First-principles data

We ran r2SCAN on Si-terminated C54 TiSi2(010) roughened by 0.5 monolayer of its own atoms on random lattice sites (mean of 2 samples, cut with its top layer 0.72 Å above the next (Ti) layer, 163 Å² surface cell, with a the shortest axis and c the longest) (remark: not checked against measurements; the bare face reconstructs in this cell) and found that its fraction of reflected electrons with conserved in-plane wavevector is 0.35 and its electron band-switching probability on reflection is 0.54.
When N(ads) on the Si-terminated (10-12) face of TaSi2 (N at 1.0 at./nm², strongest binding site) is calculated with RPBE on rescaled rev-vdW-DF2 geometries (remark: the same calculation in rev-vdW-DF2 missed its lab check on pure metals), the adsorption energy of N relative to gas-phase NH3 − 3/2 H2 (negative = exothermic) is -0.10 eV.